Computed values

Calculations on MoIrSi in Pnma with r2SCAN meta-GGA yield a Néel point of 93 K, a mean-field estimate of the ordering temperature of 163 K, a Θ_CW of 102 K and a speed of the fastest magnons of 21 km/s.
With r2SCAN meta-GGA, we obtain for BaFe2Al9 in P6/mmm (remark: With all its spins parallel, the crystal lies 29 meV per spin above this order in r2SCAN, which is far less than in the model. So its spins don't follow the model, and none of these values can be relied on) a Néel point of 481 K, a mean-field estimate of the ordering temperature of 555 K and a Θ_CW of 99 K.
Calculations on Fe1 Na1 Te3 Ti1 in P-1, #2 with r2SCAN meta-GGA yield a Néel point of 147 K and a Θ_CW of 288 K.
With r2SCAN meta-GGA, we obtain for Ba1 Fe4 O12 Sb2 in I4/m, #87 a Néel point of 109 K, a mean-field estimate of the ordering temperature of 351 K, a Θ_CW of -386 K, a bandwidth of spin-wave excitations of 38 meV, a speed of the fastest magnons of 9.5 km/s and a lowest magnon velocity of 5.6 km/s.
With r2SCAN+U, we obtain for EuCo2Ga3 in Cmcm a Néel point of 439 K and a lowest magnon velocity of 3.7 km/s.
Calculations on Mn2 Nb1 Te3 in P21/m, #11 with r2SCAN meta-GGA yield a Néel point of 458 K.
With r2SCAN meta-GGA, we obtain for Cr2 Ni1 Rh2 in C2/m, #12 a Néel point of 658 K, a speed of the fastest magnons of 120 km/s and a lowest magnon velocity of 85 km/s.
Calculations on Ca1 Co2 Ge1 P1 in I4mm, #107 with r2SCAN meta-GGA (remark: With all its spins parallel, the crystal lies 2.9 meV per spin above this order in r2SCAN, which is far less than in the model. So its spins don't follow the model, and none of these values can be relied on) yield a Néel point of 87 K, a mean-field estimate of the ordering temperature of 132 K, a Θ_CW of -23 K, a bandwidth of spin-wave excitations of 217 meV and a speed of the fastest magnons of 85 km/s.
Calculations on ScCo in Pm-3m with r2SCAN meta-GGA yield a Néel point of 288 K, a mean-field estimate of the ordering temperature of 430 K, a bandwidth of spin-wave excitations of 506 meV and a speed of the fastest magnons of 83 km/s.
With r2SCAN meta-GGA, we obtain for Co1 Mo3 Zr2 in R-3m, #166 a Néel point of 120 K, a mean-field estimate of the ordering temperature of 216 K, a Θ_CW of 75 K and a speed of the fastest magnons of 39 km/s.
Calculations on Li2Cu2IrO6 in C2/m with r2SCAN meta-GGA yield a Néel point of 244 K and a Θ_CW of -43 K.
With r2SCAN meta-GGA, we obtain for As2 Nb1 V1 in Pnma, #62 a Néel point of 284 K, a Θ_CW of -644 K and a speed of the fastest magnons of 71 km/s.
Calculations on FrFe2Cl8 in C2/m with r2SCAN meta-GGA yield a Néel point of 89 K and a lowest magnon velocity of 1.3 km/s.
Calculations on Ca4 O9 Ru2 in P21/c, #14 with r2SCAN meta-GGA yield a Néel point of 92 K, a mean-field estimate of the ordering temperature of 189 K and a lowest magnon velocity of 6.4 km/s.
With r2SCAN meta-GGA, we obtain for Fe1 K1 Mn3 O8 in Cm, #8 a Néel point of 143 K, a mean-field estimate of the ordering temperature of 295 K, a Θ_CW of -293 K, a bandwidth of spin-wave excitations of 65 meV, a speed of the fastest magnons of 12 km/s and a lowest magnon velocity of 4.1 km/s.
With r2SCAN meta-GGA, we obtain for Fe2TiO5 in C2/c a Néel point of 505 K, a mean-field estimate of the ordering temperature of 781 K, a Θ_CW of -760 K, a bandwidth of spin-wave excitations of 89 meV, a speed of the fastest magnons of 28 km/s and a lowest magnon velocity of 19 km/s.
Calculations on Sc5Mg2Co2Pd in P4/mbm with r2SCAN meta-GGA yield a Néel point of 198 K, a bandwidth of spin-wave excitations of 352 meV and a speed of the fastest magnons of 52 km/s.
With r2SCAN meta-GGA, we obtain for Fe1 Na3 S3 in P21/c, #14 a Néel point of 29 K and a lowest magnon velocity of 3.7 km/s.
With r2SCAN meta-GGA, we obtain for Cr5 Ga1 in Cmmm, #65 (remark: may be wrong, to judge by measurements) a Néel point of 3170 K, a mean-field estimate of the ordering temperature of 4400 K, a Θ_CW of -5090 K, a bandwidth of spin-wave excitations of 931 meV and a speed of the fastest magnons of 200 km/s.
With r2SCAN+U, we obtain for α′-NaV2O5 a Néel point of 13 K.
Calculations on La2 Mn1 Rh1 Si4 in Amm2, #38 with r2SCAN meta-GGA yield a Néel point of 188 K, a mean-field estimate of the ordering temperature of 333 K and a bandwidth of spin-wave excitations of 61 meV.
Calculations on VNiGe in Pnma with r2SCAN meta-GGA yield a Néel point of 449 K and a speed of the fastest magnons of 69 km/s.
With r2SCAN meta-GGA, we obtain for Ni1 Sb1 Ti1 in F-43m, #216 a Néel point of 65 K, a mean-field estimate of the ordering temperature of 82 K, a Θ_CW of -20 K and a speed of the fastest magnons of 48 km/s.
With r2SCAN meta-GGA, we obtain for V4Pd5Pt4 in I4/m a Néel point of 102 K, a mean-field estimate of the ordering temperature of 286 K, a Θ_CW of 184 K and a bandwidth of spin-wave excitations of 191 meV.